Computed values

| Formula | Case | Functional | Remark | Result |
|---|---|---|---|---|
| oxygen vacancy (V_O) in the vicinity of the Al2O3/Al0.25Ga0.75N(0001) interface | Al2O3/Al0.25Ga0.75N interface #1 (Ga-polar, (0001)), 3.0 Å on the amorphous Al2O3 side, bonded to 4 Al | DFT-HSE06 | one site in one model | total spin magnetisation in charge state +1 1 Bohr magnetons; smallest Al-Al interatomic distance across the vacant site (charge state +1) 2.62 Å; Hirshfeld spin on the main spin-bearing atom, Al, q = +1 0.19 Bohr magnetons |
| clean (110) surface of molybdenum | N atom (bonded to 2 C and Ta, and to Mo of the surface; one of 3 alike) of intact adsorbed Ta(NMe2)5, coverage = 0.89/nm2 | r²SCAN+rVV10 | partly dissociated, with a bond stretched by over 18%; at best metastable, as a reacted form is lower | N–C bond length 1.46 Å; N–Ta bond length 2.19 Å; N–Mo(surf) bond length 2.30 Å; height along the surface normal, measured from the adsorbate-free slab's topmost heavy atom 2.4 Å |